Computed values

clean NiAl(110) surface, ordered monolayer of the phosphonic acid C6H7O3P (R-PO(OH)2 → RPO3* + H2, R = phenyl), surface density 4.33 molecules per nm², 2 in each cell by rev-vdW-DF2 (remark: not checked against measurements) => SAM formation energy per molecule vs the unfunctionalized surface and gas-phase precursor (negative if exothermic) -2.53 eV, reaction energy per unit area relative to the uncoated surface and gas-phase molecules (negative = favorable) -11.0 eV/nm², Φ_bare 4.92 eV
bare Rh(111), ordered monolayer of the thiol C11H22S (R-SH → RS* + ½ H2, R = undec-10-enyl), 5.36 molecules per nm², 1 per cell by BEEF-vdW on rev-vdW-DF2 geometries (remark: not checked against measurements) => SAM formation energy per molecule vs the unfunctionalized surface and gas-phase precursor (negative if exothermic) -2.15 eV, Φ_bare 5.36 eV